| Formula | Space group | Case | Theory | Remark | Result |
|---|---|---|---|---|---|
| the gas-phase dissociation YF3 → YF2 + F | - | - | ωB97M-V//ωB97X-D3(BJ) | not checked against measurements | bond dissociation energy at 0 K 6.72 eV |
| amorphous Ga-Zn mixed oxide with a molar Ga-to-Zn ratio of 5:1 | - | O vacancy (charge +1; the missing O was bonded to 3 Ga; nearest metals Ga at 1.5 Å, Ga at 1.9 Å, Ga at 2.2 Å, Ga at 3.2 Å and Ga at 3.6 Å) | HSE06 on r2SCAN geometries | not checked against measurements; a learned potential made the glass; this form is never the stable one in HSE06 | standard deviation of the whole ESR pattern from In, Ga and H hyperfine splittings 71.9 mT; standard deviation of the whole ESR pattern from In, Ga and H hyperfine splittings (without the nucleus that adds most) 38.0 mT; participation ratio of the spin (as a share of a cell of about 170 atoms) 0.042 |
| clean Mo(110) surface | - | Mo(CO)6 adsorbed on a full inhibitor layer of methanethiol (bound by MeSH → CH3S* + ½ H2; 7.8 per nm²), simulation cell cross-section 1.54 nm² | transition-state theory on r2SCAN+rVV10 | not checked against measurements; with estimated vibrations | log10 of the rate constant of molecular desorption in s⁻¹ (150 °C) 12.3 |
| gas-phase reaction In(thd)3 → In(thd)2 + thd | - | thd: 2,2,6,6-tetramethyl-3,5-heptanedionato | ωB97M-V//PBE0-D3(BJ) | not checked against measurements | bond dissociation enthalpy at 298 K 397.0 kJ/mol; Gibbs energy of reaction at 298 K and 1 bar 320 kJ/mol; Gibbs energy of reaction at 500 K and 1 bar 265 kJ/mol; Gibbs energy of reaction at 700 K and 1 bar 211 kJ/mol |
| polar o-Hf0.5Zr0.5O2 with 6.25% of the cations replaced by Gd and 1.56% of the O sites left vacant as compensation | - | ε_biax = 0%, (001) film, one Hf15Zr15Gd2O63 SQS, monodomain, axes: 1 long, 3 along P (P = 0 in fluorite) | r2SCAN+rVV10 | not checked against measurements | elastic constant C11 371 GPa; elastic constant C22 380 GPa; elastic constant C33 374 GPa; elastic constant C23 125 GPa; elastic constant C13 115 GPa; elastic constant C12 148 GPa |
| isolated neutral O–Si atom pair | - | lowest-lying state found, measured from the free-atom dissociation limit | scalar-relativistic LDA | not checked against measurements | interaction energy (0.35 Å apart) 781.3 eV; interaction energy (0.4 Å apart) 549.2 eV; interaction energy (0.45 Å apart) 396.6 eV; interaction energy (0.5 Å apart) 294.0 eV; interaction energy (0.6 Å apart) 174.1 eV; interaction energy (0.7 Å apart) 110.9 eV |
| bcc Mo(110) / 7.2 C atoms per nm² / hcp Ru(0001) junction | - | bottom-up sequence, lattice matching 14:15 (surface cells), largest strain 1.4%, in-plane rotation of close-packed rows 11° per successive crystal | r²SCAN | an idealized interface; a lower structure may exist | mean Bader charge of the interlayer's C atoms -1.50 e; shortest C-Mo distance 2.02 Å; shortest C-Ru distance 3.12 Å |
| surface reaction AlFI2_ads → AlFI_ads + I_ads on IrAl(110), Al/Ir termination | - | - | harmonic transition-state theory on optB88-vdW//rev-vdW-DF2 | the same calculation in rev-vdW-DF2 missed its lab check on barriers | log10 of the forward rate constant in s⁻¹ (200 °C) 11.9; log10 of the forward rate constant in s⁻¹ (300 °C) 12.0; log10 of the forward rate constant in s⁻¹ (400 °C) 12.0; log10 of the backward rate constant in s⁻¹ (300 °C, per site at unit coverages) 12.1; log10 of the reaction probability per collision from the gas (300 °C) 0.0 |
| gaseous RuMe2⁺ | - | quartet, cation of: dimethylruthenium | ωB97X-D3(BJ) | - | zero-point energy 1.908 eV |
| α-quartz SiO2 | P3221 | Ag on Si's site, charge -2, spin 1/2, about C2 symmetry, nucleus: Si with 4 O at 1.56 to 1.65 Å, 3.16 Å from the atom with the most spin, mean of 2 alike | r2SCAN on HSE06 geometries | the isotropic part lacks core polarization | isotropic ²⁹Si hyperfine coupling a 4.06 MHz; axial ²⁹Si hyperfine coupling b (A∥ = a + 2b) -1.06 MHz |
| Ir(Me-amd)(CO)2 adsorbed on Ir(111) | - | Me-amd: N,N'-dimethylacetamidinate | rev-vdW-DF2 | this method missed its lab check | adsorption energy (negative if bound) -3.39 eV; formation energy (against Ir(s), CH4(g), NH3(g), H2O(g) and H2(g)) 5.70 eV |
| gaseous Os(OH)4 | - | name: tetrahydroxoosmium | ωB97M-V//ωB97X-D3(BJ) | a ground state's spin is unsure | Os 5d share of the orbital emptied by vertical ionization 56 %; O 2p share of the orbital emptied by vertical ionization 43 %; root-mean-square radius of the orbital emptied by vertical ionization 1.6 Å |